Simulation summary

[r2SCAN on r2SCAN+rVV10 geometries] HfO2(-111) (monoclinic, hydroxylated, 2.3 terminal OH nm⁻² + 2.3 bridging OH nm⁻²), surface O atom (bonded to 2 Hf, and to Mo of the adsorbate; 0.5 Å below the adsorbate-free surface's top heavy atom) beside intact adsorbed MoOCl4, coverage 0.76 × 10¹⁴ cm⁻² (remark: partly dissociated, with a bond stretched by over 18%; a bond of the surface opens): O Bader charge (ground state) = -1.08 e, atoms-in-molecules (AIM) charge on O with the core vacancy present and its charge counted = -0.74 e
[r²SCAN] cubic GaAs, interstitial Mo atom (remark: the spin is unsure; a lower state may be missing): unpaired electron count at charge +2 = 2, unpaired electron count at charge +1 = 1, unpaired electron count at charge 0 = 0.0, local magnetic moment on the Mo atom in charge state +2, within its PAW sphere = 1.42 μB, local magnetic moment on the Mo atom in charge state +1, within its PAW sphere = 0.73 μB
[HSE06 + Boltzmann transport with a constant relaxation time] antiperovskite Ti3AlC, r2SCAN lattice parameters and atomic positions (remark: the same calculation in r2SCAN missed its lab check on Hall coefficients for a constant mean free path; the lattice has imaginary phonons at 295 K in one or more functionals): ordinary RH at 295 K (low-field limit, negative if electron-like) = 2.04 ×10⁻¹⁰ m³/C
[scalar-relativistic Hartree-Fock] pair of neutral Te and I atoms in vacuum, ΔE = E_pair − ΣE_atom, lowest electronic state identified (remark: not checked against measurements): interatomic potential at 0.35 Å = 9931.0 eV, interatomic potential at 0.4 Å = 6982.0 eV, interatomic potential at 0.45 Å = 5041.6 eV, interatomic potential at 0.5 Å = 3733.8 eV, interatomic potential at 0.6 Å = 2107.1 eV, interatomic potential at 0.7 Å = 1261.1 eV
[RPBE ΔSCF on r2SCAN+rVV10 geometries] bare RuAl(110), Cl atom (bonded to Al and 2 Ru of the surface) of reacted SiH2Cl2 (split into ClSi (on Ru), 2 × H (on Ru) and Cl (on Al and Ru)), coverage 1.00 per nm² (remark: not checked against measurements; other products may be lower): chemical shift of the chlorine 2p3/2 binding energy relative to chlorine bonded to silicon in SiH2Cl2 vapour, corrected by adding the work function of the adsorbate-free surface = -2.90 eV
[optB88-vdW//rev-vdW-DF2] CH3OH adsorbed on Si-terminated NbSi2(10-12) (remark: the same calculation in rev-vdW-DF2 missed its lab check): adsorption energy (negative values indicate binding) = -0.63 eV, formation energy (gas-phase references: CH4, H2O, H2) = 0.52 eV
[r²SCAN] amorphous InGaZnO4 with a low mass density of 5.24 g cm⁻³, O atom (bonded to 2 In and 1 Ga; to 1 In, 1 Ga and 1 Zn without the defect; 3.01 Å from the defect) at an O vacancy holding two H (charge +2; as one H on metal and a hydroxyl; the missing O was bonded to 2 In and 2 Zn; nearest metals Zn at 1.9 Å, Zn at 2.0 Å, In at 2.3 Å, In at 2.7 Å and Ga at 3.5 Å) (remark: such values missed their lab check; a learned potential made the glass): oxygen-17 quadrupolar coupling C_Q = 4.00 MHz, electric-field-gradient (EFG) asymmetry η = 0.35
[LDA on r2SCAN+rVV10 geometries] a free-standing (101) film of 8 cation layers cut from polar orthorhombic (Pca21) ZrO2, polar axis c, in-plane lattice relaxed, with areas as cut, with 1 × (OH⁻ added on the positive face and H⁺ added on the negative face) per 37 Å² cell (remark: not checked against measurements; sensitive to the arrangement of H): vacuum level offset ΔE_vac (positive polar face minus negative polar face) = -0.12 eV